{"formula": "HfSi₅N₈", "sg": "Pm, no. 6", "case": "Ga_Si (site 5 of 5), 1 in 15", "xc": "GGA-PBE", "substitution energy E_sub [eV]": 3.42}
{"formula": "TaWN₂", "sg": "Pmm2, no. 25", "case": "C_N (next to 4 Ta and 2 W), 1 in 16", "xc": "PET-OMat-S (machine-learned potential)", "substitution energy E_sub [eV]": 0.39}
{"formula": "CrB", "sg": "Cmcm, no. 63", "case": "C_B, 1 in 12", "xc": "AM05", "remark": "doubtful: it includes the strain energy of another functional's geometry", "substitution energy E_sub [eV]": 1.46}
{"formula": "Cd3Zn3S4Se2", "sg": "P3m1", "case": "Al substituting for Cd (site 2 of 3), 1 in 9", "xc": "MACE-MPA-0 (machine-learned potential)", "substitution energy E_sub [eV]": -0.54}
{"formula": "PtInGa", "sg": "F4̄3m, no. 216", "case": "Pb_Ga, 1 in 8", "xc": "GGA-PBEsol", "remark": "doubtful: it includes the strain energy of another functional's geometry", "substitution energy E_sub [eV]": 0.87}
{"formula": "GaAlAs₂", "sg": "P3m1, no. 156", "case": "Sn_Al (site 2 of 2), 1 in 8", "xc": "GGA-PBE", "remark": "doubtful: it includes the strain energy of another functional's geometry", "substitution energy E_sub [eV]": 1.55}
{"formula": "Cd₃S₂Se", "sg": "P3̄m1, no. 164", "case": "As_S, 1 in 8", "xc": "r2SCAN meta-GGA", "substitution energy E_sub [eV]": 2.18}
{"formula": "WMoO₂S₂", "sg": "P6̄m2, no. 187", "case": "Sb_Mo, under -1% of biaxial strain in the (0001) plane (on the ordered crystal's own axes), 1 in 4", "xc": "r2SCAN meta-GGA", "remark": "doubtful: it includes the strain energy of another functional's geometry", "substitution energy E_sub [eV]": 5.70}
{"formula": "Cu₄OSe", "sg": "P4̄3m, no. 215", "case": "Br_Se, 1 in 4", "xc": "GGA-PBEsol", "substitution energy E_sub [eV]": 1.85}
{"formula": "MoB₂", "sg": "P6₃/mmc, no. 194", "case": "C_B (site 2 of 3), 1 in 32", "xc": "MACE-MPA-0 (machine-learned potential)", "substitution energy E_sub [eV]": 2.20}
{"formula": "LaCu₂Si₂", "sg": "I4/mmm, no. 139", "case": "Pt_Cu, 1 in 10", "xc": "MACE-MPA-0 (machine-learned potential)", "substitution energy E_sub [eV]": -1.30}
{"formula": "SnSi₃Ge₄", "sg": "P3m1, no. 156", "case": "P_Ge (site 2 of 4), 1 in 16", "xc": "GGA-PBE", "remark": "doubtful: it includes the strain energy of another functional's geometry", "substitution energy E_sub [eV]": -0.10}
{"formula": "TiSnS₃Se", "sg": "P3m1, no. 156", "case": "Zr_Ti (next to 3 S and 3 Se), 1 in 6", "xc": "rev-vdW-DF2", "remark": "doubtful: it includes the strain energy of another functional's geometry", "substitution energy E_sub [eV]": -0.81}
{"formula": "Ba3SrNb2O9", "sg": "P-3m1", "case": "K substituting for Ba (12-fold site), 1 in 6", "xc": "WC", "remark": "doubtful: it includes the strain energy of another functional's geometry", "substitution energy E_sub [eV]": 4.55}
{"formula": "Pt₂TiAl₆", "sg": "C2/m, no. 12", "case": "Pb_Al (4-fold site), 1 in 24", "xc": "GGA-PBE", "substitution energy E_sub [eV]": 2.10}
{"formula": "ScSi₂NbO₈", "sg": "I4̄m2, no. 119", "case": "Ga_Si (site 2 of 2), 1 in 6", "xc": "optB88-vdW", "remark": "doubtful: it includes the strain energy of another functional's geometry", "substitution energy E_sub [eV]": 5.28}
{"formula": "GeSi₃C₃Sn", "sg": "P3m1, no. 156", "case": "Sb_Ge, 1 in 4", "xc": "DFT-LDA", "remark": "doubtful", "substitution energy E_sub [eV]": 1.23}
{"formula": "bcc W", "case": "Ag_W, 1 in 32", "xc": "PET-MAD-S 1.6 (machine-learned potential)", "substitution energy E_sub [eV]": 2.44}
{"formula": "In₂GaAlAs₄", "sg": "R3m, no. 160", "case": "Hg_Ga, 1 in 4", "xc": "r2SCAN meta-GGA", "remark": "doubtful: it includes the strain energy of another functional's geometry", "substitution energy E_sub [eV]": 1.60}
{"formula": "fcc CrH₂", "case": "Hf_Cr, 1 in 8", "xc": "PET-OMat-S (machine-learned potential)", "remark": "not the ground state", "substitution energy E_sub [eV]": -1.49}
{"formula": "beta-SbO2", "sg": "C2/c", "case": "Se substituting for Sb (4-fold site), 1 in 12", "xc": "GGA-PBE", "remark": "doubtful: it includes the strain energy of another functional's geometry", "substitution energy E_sub [eV]": 3.12}
{"formula": "Ga₂AsSb", "sg": "P3m1, no. 156", "case": "Si_Sb, 1 in 9", "xc": "r2SCAN meta-GGA", "substitution energy E_sub [eV]": 0.62}
{"formula": "ZrNCl", "case": "Br substituting for Cl in a sheet, 1 in 8", "xc": "GGA-PBE", "remark": "doubtful: it includes the strain energy of another functional's geometry", "substitution energy E_sub [eV]": 0.37}
{"formula": "ZrSnS₂Se₂", "sg": "P2/m, no. 10", "case": "P_Se, 1 in 8", "xc": "r²SCAN+D3(BJ)", "substitution energy E_sub [eV]": 2.05}
{"formula": "Fe", "sg": "I4/mmm, no. 139", "case": "Cu_Fe, 1 in 32", "xc": "MACE-MPA-0 (machine-learned potential)", "remark": "doubtful", "substitution energy E_sub [eV]": 0.45}
{"formula": "Ga6As5Sb", "sg": "R3", "case": "Ge substituting for Ga (site 3 of 4), 1 in 12", "xc": "PBE+D3(BJ)", "remark": "doubtful: it includes the strain energy of another functional's geometry", "substitution energy E_sub [eV]": 1.22}
{"formula": "SnSi2Ge3", "sg": "P3m1", "case": "Ga substituting for Sn, 1 in 4", "xc": "DFT-LDA", "remark": "doubtful: it includes the strain energy of another functional's geometry", "substitution energy E_sub [eV]": -0.12}
{"formula": "MnFePtNi₅", "sg": "Immm, no. 71", "case": "Cu_Pt, 1 in 4", "xc": "MACE-MPA-0 (machine-learned potential)", "substitution energy E_sub [eV]": 0.69}
{"formula": "In3PAs2", "sg": "P3m1", "case": "C substituting for P, 1 in 4", "xc": "PBE+D3(BJ)", "remark": "doubtful: it includes the strain energy of another functional's geometry", "substitution energy E_sub [eV]": 3.21}
{"formula": "RbGa3", "sg": "F222", "case": "Si substituting for Ga (4-fold site), 1 in 18", "xc": "MACE-MPA-0 (machine-learned potential)", "substitution energy E_sub [eV]": 0.46}
{"formula": "PtSeTe", "sg": "P3m1, no. 156", "case": "Bi_Te, 1 in 9", "xc": "SCAN", "remark": "doubtful: it includes the strain energy of another functional's geometry", "substitution energy E_sub [eV]": 0.16}
{"formula": "W2C", "sg": "P-31m", "case": "N substituting for C (site 1 of 2), 1 in 9", "xc": "GGA-PBE", "substitution energy E_sub [eV]": -0.04}